Computed values

surface reaction WOCl4(ads) + AlH2(ads) → WOCl3(ads) + AlH2Cl(ads) on W(110) by r²SCAN+rVV10//rev-vdW-DF2 (remark: this method puts whole depositions too far uphill) => energy change of the surface reaction, each species adsorbed on its own -1.32 eV
hydrogenated amorphous silicon-carbon alloy (a-SiC:H) with 42 at.% H (model composition Si40C44H60), one Cl2 molecule, at one cell's lowest site, centred 2.17 Å from the nearest atom of the undisturbed glass, closest contact Cl to H 1.90 Å by PBE0-D3(BJ) on r²SCAN+rVV10 geometries (remark: not checked against measurements; the glass is a bond-switching model; for the intact gas, which may also react with the glass) => dissolution energy (referenced to the free gas, negative if favorable) -0.17 eV
gas-phase reaction SiMe3(OMe) + HF → SiMe3F + MeOH by transition-state theory on r²SCAN-D4//PBE0-D3(BJ) (remark: not checked against measurements; the barrier from the reactants' complex may be much higher) => decadic logarithm of the rate per molecule (s⁻¹) at T = 200 °C with 100 Pa of the co-reactant -4.6, decadic logarithm of the rate per molecule (s⁻¹) at T = 300 °C with 100 Pa of the co-reactant -3.4, decadic logarithm of the rate per molecule (s⁻¹) at T = 400 °C with 100 Pa of the co-reactant -2.5
adsorbed Rh monomer at a type-B step (triangular microfacet) on Cu(111) by transition-state theory on PBEsol with r²SCAN+rVV10's prefactor (remark: the same calculation in r2SCAN+rVV10 missed its lab check on barriers; the adatom is metastable, as it's lower once it enters or rearranges the surface) => hop frequency per pathway along the bottom of the step at 25 °C 79000 s⁻¹, hop frequency per pathway along the bottom of the step at 100 °C 2.5e+06 s⁻¹, hop frequency per pathway along the bottom of the step at 250 °C 1.3e+08 s⁻¹, hop frequency per pathway along the bottom of the step at 400 °C 1.1e+09 s⁻¹
gaseous TeHF, name: fluorohydridotellurium by CCSD(T)//ωB97X-D3(BJ) (remark: not checked against measurements) => vertical ionization energy 9.19 eV, AIE 9.14 eV, EA_vert 0.53 eV, vertical photodetachment energy of the anion 1.94 eV
Ta(CH3)NCl2 adsorbed on N-terminated ε-TaN(10-11) by rev-vdW-DF2 => nearest-neighbour Ta_ads–N_surf distance 2.01 Å, shortest Ta-Ta bond length at the adsorbate/surface interface 2.92 Å, nearest-neighbour Cl_ads–Ta_surf distance 2.55 Å, nearest-neighbour N_ads–Ta_surf distance 2.10 Å, tantalum–carbon bond length in the adsorbate 2.19 Å, longest intra-adsorbate C-H bond length 1.11 Å
SiI3N(CH3)2* → SiI2N(CH3)2* + I* on the Si-terminated Mo3Si(110) surface by harmonic transition-state theory on r²SCAN+rVV10//rev-vdW-DF2 (remark: the same calculation in rev-vdW-DF2 missed its lab check on barriers; DFT didn't follow the whole path) => log10(k_rev/s⁻¹) at 300 °C, per site at unit coverages -4.4, log10 of the reactive sticking probability at 300 °C 0.0
the gas-phase dissociative electron attachment e⁻ + toluene → CH2Ph + H⁻ by r²SCAN-D4//ωB97X-D3(BJ) (remark: not checked against measurements) => Eth (thermochemical, 0 K) 2.90 eV
InGaZnO4 (space group P2/m), (F_O + F_i) complex, Ga and Zn ordered in rows, charge 0, on the O site with 2 Ga at 1.89 to 1.90 Å and 2 Zn at 1.99 to 2.34 Å by r2SCAN (remark: such values missed their lab check) => initial-state shift in O 1s core-electron binding energy (ΔCEBE) from its perfect-crystal value, for a single atom 2.4 Å from the defect center 0.07 eV, initial-state shift in O 1s core-electron binding energy (ΔCEBE) from its perfect-crystal value, for a single atom 2.5 Å from the defect center 0.03 eV, O 1s binding energy shift from the defect-free crystal in the initial-state approximation, for one atom 2.9 Å from the defect centre (lower value of 2 site types at this distance) -0.47 eV, initial-state O 1s core-level binding energy shift relative to the pristine crystal for an atom 2.9 Å from the defect center (higher value of 2 inequivalent site types at that distance) 0.14 eV, initial-state shift in O 1s core-electron binding energy (ΔCEBE) from its perfect-crystal value, for a single atom 3.1 Å from the defect center -0.06 eV, initial-state shift in O 1s core-electron binding energy (ΔCEBE) from its perfect-crystal value, for a single atom 3.2 Å from the defect center 0.19 eV
an isolated pair of neutral Mo and Ba atoms, lowest electronic state found, spin-unrestricted by scalar-relativistic Hartree-Fock (remark: unlike r2SCAN's) => difference between the numbers of majority- and minority-spin electrons at 0.5 Å 0.00, difference between the numbers of majority- and minority-spin electrons at 1.2 Å 0.00, difference between the numbers of majority- and minority-spin electrons at 1.5 Å 2, difference between the numbers of majority- and minority-spin electrons at 1.6 Å 2, difference between the numbers of majority- and minority-spin electrons at 1.8 Å 2, difference between the numbers of majority- and minority-spin electrons at 2 Å 4
dissociation of WI5 into WI4 and I in the gas phase by ωB97M-V//ωB97X-D3(BJ) (remark: not checked against measurements) => BDE at 0 K 0.93 eV
clean (110) facet of Mo, reaction ZnEt2 → ZnEt* + Et* (ZnEt2 = diethylzinc) at a full inhibitor layer of (dimethylamino)trimethylsilane (bound by SiMe3(NMe2) → SiC5H14N* + ½ H2; 2.0 per nm²), less one molecule per cell,, 1.54 nm² cell, gas at 10 Pa by transition-state theory on r²SCAN+rVV10 (remark: not checked against measurements; from a constrained structure, not a true saddle; with estimated vibrations) => log10(net TOF / s⁻¹) at 150 °C, without competing reactions 4.4, log10(net TOF / s⁻¹) at 250 °C, without competing reactions 4.3, log10(net TOF / s⁻¹) at 350 °C, without competing reactions 4.3
MoO* on Si-terminated t-MoSi2(112) by rev-vdW-DF2 => nearest-neighbour Mo_ads–Si_surf distance 2.50 Å, shortest Mo-Mo bond length at the adsorbate/surface interface 3.09 Å, nearest-neighbour O_ads–Si_surf distance 1.69 Å, molybdenum–oxygen bond length in the adsorbate 1.97 Å
rutile TiO2 supercell (16 formula units) with 1 Y and 1 Ta substituting for Ti atoms, lowest arrangement found, stress-free, space group Cm by HSE06 on r²SCAN+rVV10 geometries (remark: not checked against measurements; the rutile cell can't hold a distortion that may lower it) => theoretical band gap 3.37 eV
reaction SiHOC(CH3)(CHC(CH3)(O))* → acac* + SiH* on Ni/Si-terminated NiSi(010) (axes b < a < c), acac: acetylacetonate by harmonic transition-state theory on RPBE//rev-vdW-DF2 => log10 of the forward rate constant in s⁻¹ at 200 °C 12.1, log10 of the forward rate constant in s⁻¹ at 300 °C 12.2, log10 of the forward rate constant in s⁻¹ at 400 °C 12.2, log10(k_rev/s⁻¹) at 300 °C, per site at unit coverages 6.5
solid W(C5Me5)(CF3)(CO)3 (CF3 has SMILES F[C-](F)F), molecular crystal, space group Pna21, 4 formula units per primitive cell by r²SCAN+rVV10//rev-vdW-DF2 (remark: the same calculation in rev-vdW-DF2 missed its lab check on differences between like compounds) => static-lattice sublimation energy 123.3 kJ mol⁻¹, ΔH_subl at 298 K (est., static energy less 2RT) 118.3 kJ mol⁻¹
Si0.5Ge0.5(100)-(2×1), with one H on each dimer atom, O atom (bonded to 2 Si of the surface) of adsorbed atomic O, coverage 0.82 per nm² by r²SCAN on r²SCAN+rVV10 geometries (remark: one random arrangement of the alloy; a bond of the surface opens) => Bader atomic charge q(O) in the electronic ground state -1.65 e, final-state Bader charge of O, including the core-hole charge -0.97 e, increase in the adsorbate's Bader electron population with the core hole (an overestimate of the charge transfer) 0.33
amorphous In-Ga-Zn-O (In:Ga:Zn = 1:3:2), O atom (bonded to 2 Ga and 1 Zn at 1.82 to 1.92 Å), defect-free, quenched sample 5 by HSE06 on r²SCAN geometries (remark: such values missed their lab check; a learned potential made the glass) => electric quadrupole coupling constant C_Q of the O-17 nucleus 4.85 MHz
reaction HfCl2(NH2)(g) + e⁻ → HfCl(NH2)⁺(g) + Cl(g) + 2e⁻ by B2GP-PLYP-D3(BJ)//ωB97X-D3(BJ) (remark: not checked against measurements) => Eth (thermochemical, 0 K) 12.08 eV
otherwise H-passivated (110) surface of Si, band of the Si-H stretch of SiH bonded to Si (one mode per cell) at the reacting site after the step SiH3* → SiH* + H2(g) (at two bonded surface atoms (Si-SiH3 and Si-H)), 1.3 nm² cell by rev-vdW-DF2 (remark: the product may have lower forms) => mean internuclear distance r of the bonds taking part in the stretch 1.539 Å
AlBr* → Al* + Br* step on the (111) surface of Al3Sc with mixed Al/Sc termination by harmonic transition-state theory on rev-vdW-DF2 (remark: this method missed its lab check on barriers) => log10 of the forward rate constant in s⁻¹ at 200 °C 11.1, log10 of the forward rate constant in s⁻¹ at 300 °C 11.4, log10 of the forward rate constant in s⁻¹ at 400 °C 11.5, log10(k_rev/s⁻¹) at 300 °C, per site at unit coverages 9.9, log10 of the reactive sticking probability at 300 °C 0.0
aqueous conversion of [Cu(CH5N)(H2O)3]⁺ (roughly seesaw, singlet, ligand bound by 1 amine N) to [Cu(CH5N)(H2O)]⁺ (linear, singlet, ligand bound by 1 amine N), balanced by liquid water; ligand, in any protonation state: methylamine by r²SCAN-D4/SMD//B3LYP-D4 with no outer waters (remark: not checked against measurements) => standard-state Gibbs free energy change (25 °C) -7.1 kJ mol⁻¹
alpha-Al2O3 (space group R-3c), Mg on Al's site next to interstitial H, charge +2, spin 1, about C1 symmetry, nucleus: Mg with 6 O at 1.89 to 2.18 Å, part of the defect, 3.32 Å from the atom with the most spin by HSE06 (remark: the isotropic part lacks core polarization) => isotropic part of the ²⁵Mg hyperfine tensor 0.04 MHz, axial component b of the ²⁵Mg hyperfine tensor (A∥ = A_iso + 2b) -0.08 MHz
gaseous Au(PH3), name: (phosphine)gold by ωB97M-V//ωB97X-D3(BJ) (remark: not checked against measurements; unsure, as CCSD(T) disagrees) => vertical photodetachment energy of the anion 1.94 eV